Computed values

CsTlWO₄ [No. 62] | the Bethe-Salpeter equation (on r2SCAN's bands) | BSE binding energy of the lowest singlet exciton: 1.174 eV | offset above S1 of the lowest singlet exciton that is not optically dark: 71 meV | singlet–triplet exchange splitting of the lowest exciton: 302.8 meV
K2HfS3 [Fddd] | r2SCAN meta-GGA | density: 3.97 g cm⁻³ | E_hull (compound itself excluded from the hull): 30 meV/atom | cohesive energy of the solid: 4.52 eV atom⁻¹
Rb₂MgH₄ [No. 62] | DD-RSH-CAM with spin-orbit coupling | calculated band gap Eg: 6.86 eV
Na2AgSb [F-43m] | r2SCAN meta-GGA | density: 5.17 g cm⁻³ | E_hull (compound itself excluded from the hull): 66 meV/atom | cohesive energy of the solid: 2.28 eV atom⁻¹